Computed values

Calculations on a Ga atom (bonded to 4 O; 3.21 Å from the defect) at an O vacancy (charge 0; the missing O was bonded to 2 In and 1 Ga; nearest metals In at 1.5 Å, In at 2.0 Å, Ga at 2.9 Å, Ga at 3.2 Å and In at 3.2 Å) in low-density a-InGaZnO4 (ρ = 5.53 g/cm³) with LAK on r2SCAN geometries (remark: such values missed their lab check; a learned potential made the glass) yield a nuclear quadrupole coupling constant C_Q of ⁷¹Ga of -12.0 MHz. Calculations on a Ga atom (bonded to 5 O; to 4 O without the defect; 3.37 Å from the defect) at an O vacancy (charge +2; the missing O was bonded to 3 Ga; nearest metals Ga at 2.1 Å, Ga at 2.1 Å, Ga at 2.3 Å, Ga at 2.7 Å and Ga at 3.1 Å) in amorphous Ga2O3 with DFT (r2SCAN) (remark: such values missed their lab check; a learned potential made the glass) yield a nuclear quadrupole coupling constant C_Q of ⁷¹Ga of 21.5 MHz and an electric-field-gradient (EFG) asymmetry η of 0.28.